First-principles data

Q: What does DFT (LDA) give for RbKO2 (C2/c, No. 15) (+2.25% uniaxial strain parallel to [001])?
A: The strain-induced change in total energy is 1.052 meV/atom and the uniaxial stress (+ tensile, − compressive) is 0.803 GPa.

Q: What does GFN1-xTB (tight binding) give for ZB GaAs (under biaxial strain of +2% in the (110) plane, other dimensions fixed)?
A: The strain-induced change in total energy is 7.762 meV/atom and the avg. in-plane stress (+ = tension) is 2.443 GPa.

Q: What does PET-MAD-S 1.6 (machine-learned potential) give for L12 ZrRh3 (Pm-3m, No. 221) (under biaxial strain of +1.2% in the (111) plane)?
A: The strain-induced change in total energy is 5.927 meV/atom and the avg. in-plane stress (+ = tension) is 5.059 GPa.

Q: What does DFT-PBEsol give for BaPbF6 (R-3, No. 148) (strained +4.5% in shear between [1-100] and [0001])?
A: The strain-induced change in total energy is 1.396 meV/atom and the shear stress τ is 0.667 GPa.

Task: estimate the SG4 result for Fr2RbH3 (I4/mmm) (-3% biaxial strain in the (100) plane).
Answer: strain-induced change in total energy 4.198 meV/atom and avg. in-plane stress (+ = tension) -0.720 GPa

Q: What does DFT-PBEsol give for Ga4BAs5 (I-4m2, No. 119) (-1% uniaxial strain parallel to [100])?
A: The strain-induced change in total energy is 0.839 meV/atom and the uniaxial stress (+ tensile, − compressive) is -1.311 GPa.

Task: estimate the DFT-PBEsol result for ScGaAl2N4 (Cm, No. 8) (-1% uniaxial strain parallel to [001]).
Answer: strain-induced change in total energy 0.791 meV/atom and uniaxial stress (+ tensile, − compressive) -2.028 GPa

Task: estimate the MACE-MPA-0 (machine-learned potential) result for Pt3Al (Pm-3m, No. 221) (-1.5% uniaxial strain parallel to [111]).
Answer: strain-induced change in total energy 3.243 meV/atom and uniaxial stress (+ tensile, − compressive) -4.605 GPa

Task: estimate the PET-OMAD-S (machine-learned potential) result for CaZnGa2Al (I-4m2, No. 119) (under biaxial strain of +1.5% in the (001) plane).
Answer: strain-induced change in total energy 2.933 meV/atom and avg. in-plane stress (+ = tension) 1.613 GPa

Task: estimate the r2SCAN+D3(BJ) result for CaMg3Se4 (Cm, No. 8) (-1.2% uniaxial strain parallel to [010]).
Answer: strain-induced change in total energy 0.480 meV/atom and uniaxial stress (+ tensile, − compressive) -0.468 GPa

Task: estimate the MACE-MPA-0 (machine-learned potential) result for Cu3Au-type Ni3In (-1% uniaxial strain parallel to [110]).
Answer: strain-induced change in total energy 0.830 meV/atom and uniaxial stress (+ tensile, − compressive) -2.066 GPa

Task: estimate the vdW-DF2 result for chalcopyrite MgSiN2 (I-42d, No. 122) (under biaxial strain of +3% in the (001) plane).
Answer: strain-induced change in total energy 11.19 meV/atom and avg. in-plane stress (+ = tension) 5.360 GPa

Task: estimate the GFN1-xTB (tight binding) result for cubic BAs (+3% uniaxial strain parallel to [001]).
Answer: strain-induced change in total energy 9.045 meV/atom and uniaxial stress (+ tensile, − compressive) 7.453 GPa

Q: What does PET-MAD-S 1.6 (machine-learned potential) give for LiZrCu4 (F-43m, No. 216) (strained +3% in shear between [110] and [001])?
A: The strain-induced change in total energy is 2.425 meV/atom and the shear stress τ is 1.919 GPa.

Task: estimate the rVV10 result for Mo2W2Se7S (Cm, No. 8) (-1% uniaxial strain parallel to [001]).
Answer: strain-induced change in total energy 1.082 meV/atom and uniaxial stress (+ tensile, − compressive) -1.658 GPa

Task: estimate the GFN1-xTB (tight binding) result for SnSi3 (R3m) (-1.6% biaxial strain in the (0001) plane).
Answer: strain-induced change in total energy 5.640 meV/atom and avg. in-plane stress (+ = tension) -2.371 GPa

Q: What does DFT-PBEsol give for delafossite CuAlO2 (R-3m, No. 166) (under biaxial strain of +1.5% in the (10-10) plane)?
A: The strain-induced change in total energy is 5.914 meV/atom and the avg. in-plane stress (+ = tension) is 6.833 GPa.

Task: estimate the GFN1-xTB (tight binding) result for SnGeSi (P3m1, No. 156) (under biaxial strain of -1% in the (0001) plane).
Answer: strain-induced change in total energy 1.855 meV/atom and avg. in-plane stress (+ = tension) -1.078 GPa

Task: estimate the DFT-r2SCAN result for CsKRb2Mg4P4 (I4mm, No. 107) (under biaxial strain of +1% in the (100) plane).
Answer: strain-induced change in total energy 1.063 meV/atom and avg. in-plane stress (+ = tension) 0.606 GPa

Task: estimate the MACE-MPA-0 (machine-learned potential) result for scheelite SrWO4 (ε = +1.5% along [110], all other strain components zero).
Answer: strain-induced change in total energy 1.215 meV/atom and uniaxial stress (+ tensile, − compressive) 1.631 GPa

Task: estimate the DFT (LDA) result for In4BAs2PSb2 (Cm, No. 8) (under biaxial strain of -0.8% in the (001) plane).
Answer: strain-induced change in total energy 1.136 meV/atom and avg. in-plane stress (+ = tension) -0.889 GPa

Q: What does DFT-r2SCAN give for ZnSiN2 (I-42d) (+1.2% biaxial strain in the (001) plane)?
A: The strain-induced change in total energy is 2.528 meV/atom and the avg. in-plane stress (+ = tension) is 3.323 GPa.

Task: estimate the DFT-PBEsol result for Mg2Cd3Se5 (R-3m, No. 166) (strained +5.4% in shear between [1-100] and [11-20]).
Answer: strain-induced change in total energy 7.303 meV/atom and shear stress τ 2.010 GPa

Task: estimate the PET-OMat-S+D3(BJ) (machine-learned potential) result for 3R-MoS2 (R3m) (+3.6% shear strain between [1-100] and [0001]).
Answer: strain-induced change in total energy 1.101 meV/atom and shear stress τ 0.596 GPa